[MACE-MPA-0 (machine-learned potential)] ordered Ta0.5Nb1.5O5 in No. 6 (remark: doubtful): ΔE_mix vs. Pmmn Ta2O5 and Pmmn Nb2O5 = 2.891 meV atom⁻¹